First-principles data

1. AgCuF6 (P312): r²SCAN valence-band effective DOS at room temperature 5.8e+19 per cm³, ΔE to next VB (same spin) 0.29 eV, energy offset to the valence-band maximum of the other spin channel 0.49 eV
2. Sr3Pm2PuN6 (C2/m, no. 12): r²SCAN valence-band effective DOS at room temperature 2.2e+19 per cm³, ΔE to next VB (same spin) 0.74 eV, energy offset to the valence-band maximum of the other spin channel 0.91 eV
3. Zn2V3O8 (P6_3mc, no. 186): r2SCAN+U valence-band effective DOS at room temperature 5.6e+20 per cm³, ΔE to next VB (same spin) 0.00 eV, energy offset to the valence-band maximum of the other spin channel 1.21 eV
4. Sr5Fe4MoO15 (C2/m, no. 12): r2SCAN+U valence-band effective DOS at room temperature 7e+19 per cm³, ΔE to next VB (same spin) 0.11 eV, energy offset to the valence-band maximum of the other spin channel 0.34 eV
5. K2Na(O2)4 (P-1): r²SCAN valence-band effective DOS at room temperature 2.7e+20 per cm³, ΔE to next VB (same spin) 0.08 eV, energy offset to the valence-band maximum of the other spin channel 0.60 eV
6. TlNi(BO3)2 (R-3): r2SCAN+U valence-band effective DOS at room temperature 4.9e+19 per cm³, ΔE to next VB (same spin) 0.52 eV, energy offset to the valence-band maximum of the other spin channel 0.42 eV
7. Ba2Cu2US5 (C2/m): r²SCAN valence-band effective DOS at room temperature 9.7e+19 per cm³, ΔE to next VB (same spin) 0.30 eV, energy offset to the valence-band maximum of the other spin channel 0.53 eV
8. V3O4F2 (P-1, no. 2): r2SCAN+U valence-band effective DOS at room temperature 1.7e+20 per cm³, ΔE to next VB (same spin) 0.01 eV, energy offset to the valence-band maximum of the other spin channel 2.25 eV
9. EuB2H6 (C2/m, no. 12): r²SCAN valence-band effective DOS at room temperature 9.2e+20 per cm³, ΔE to next VB (same spin) 0.00 eV, energy offset to the valence-band maximum of the other spin channel 2.78 eV
10. Li3Eu2NbN4 (C2/c, no. 15): r²SCAN valence-band effective DOS at room temperature 1.9e+21 per cm³, ΔE to next VB (same spin) 0.00 eV, energy offset to the valence-band maximum of the other spin channel 2.38 eV
11. NiTe4O12 (P1): r2SCAN+U valence-band effective DOS at room temperature 6.5e+19 per cm³, ΔE to next VB (same spin) 1.05 eV, energy offset to the valence-band maximum of the other spin channel 0.01 eV
12. C16H14Ag2CuN6 (C2/c): r2SCAN+rVV10 valence-band effective DOS at room temperature 1.8e+20 per cm³, ΔE to next VB (same spin) 0.54 eV, energy offset to the valence-band maximum of the other spin channel 0.01 eV